When ordered Mg0.5Zn0.5Te [No. 156] is calculated with DFT (PBEsol) (remark: doubtful), the static εr is 9.7. We ran DFT (PBEsol) on ilmenite-type magnesium metastannate and found that its static εr is 10.4. Experimentally, MgSnO3 (phase not stated) has a static permittivity of 33 (ceramic, 293 K, at 1 MHz). We ran DFT (PBEsol) on LiH2OBr [No. 63] and found that its static εr is 9.1. We ran DFT (PBEsol) on LiAlO2 [P41212] and found that its static εr is 6.1. We ran DFT (PBE) on LiBiS2 [No. 166] and found that its static εr is 182.4.